DFT results

DFT (r2SCAN) predicts that LiLaS2 (space group Fd-3m) has an energy of formation of -2.06 eV/atom.
r²SCAN+rVV10 gives the calcium copper arsenide CaCu4As2 (space group R-3m) a density of 6.74 g/cm³, an energy above competing phases of 17 meV/atom, a cohesive energy of 3.96 eV/atom and a states at Fermi level of 0.19 per eV per atom.